Simulation summary

When MnRh₂GaAl₃ in R3m is calculated with r2SCAN, the formation energy is -0.75 eV per atom.
When CeNi2O4 in P4/nmm is calculated with r2SCAN+U, the formation energy is -2.20 eV per atom.
We ran r2SCAN on CuBe₂BS₄ in Pmn2₁ and found that its formation energy is -0.83 eV per atom.
We ran r2SCAN+rVV10 on HgSc2SnS6 in I41/amd and found that its formation energy is -1.27 eV per atom.
When CaCdO₂ in Pnma is calculated with HSE06, the formation energy is -1.94 eV per atom.
We ran r2SCAN on CuHf₈C₄S₈ in P3m1 and found that its formation energy is -1.38 eV per atom.
When Ti₂B₃ in Cmcm is calculated with r2SCAN, the formation energy is -1.03 eV per atom.
We ran r2SCAN+rVV10 on Pd₃₇Se₆ in Amm2 and found that its formation energy is -0.08 eV per atom.
When Ag8Mn7PoF48 in P1 is calculated with r2SCAN+U, the formation energy is -2.06 eV per atom.
We ran HSE06 on Ba₂CaTi₃O₉ in P3m1 and found that its formation energy is -3.21 eV per atom.
When Pb₃Sn₇O₂₀ in Cmmm is calculated with r2SCAN, the formation energy is -1.58 eV per atom.
When CuPdVO6 in P-421m is calculated with r2SCAN, the formation energy is -1.21 eV per atom.
When FeAl₂Si in P6₃/mmc is calculated with r2SCAN, the formation energy is -0.24 eV per atom.
When Sn₇Ge₁₅IrO₄₄(PO₄) in P1 is calculated with r2SCANh, the formation energy is -1.75 eV per atom.
When PdPtB in P2₁2₁2₁ is calculated with r2SCAN, the formation energy is -0.32 eV per atom.
When Cs₃RbTaO₄ in Ima2 is calculated with r2SCAN+rVV10, the formation energy is -2.11 eV per atom.
When BaCoN in Pnma is calculated with r2SCAN, the formation energy is -0.55 eV per atom.
We ran r2SCAN+rVV10 on CsAgHfTe₃ in P2₁/m and found that its formation energy is -0.93 eV per atom.
We ran r2SCAN on Ba₁₆TiOsW₆O₄₀ in P1 and found that its formation energy is -2.86 eV per atom.
We ran r2SCAN on GdGa₁₈B₅N₂₄ in P1 and found that its formation energy is -0.64 eV per atom.
We ran PBEsol on CaHf4CN4 in R-3m and found that its formation energy is -1.67 eV per atom.
We ran r2SCAN on CaMg(AsO₄)(OH) in P2₁2₁2₁ and found that its formation energy is -2.30 eV per atom.
We ran r2SCAN+rVV10 on Rb₃SbTe₃ in P2₁3 and found that its formation energy is -0.94 eV per atom.
We ran r2SCAN on UMnPt₆ in P4/mmm and found that its formation energy is -0.69 eV per atom.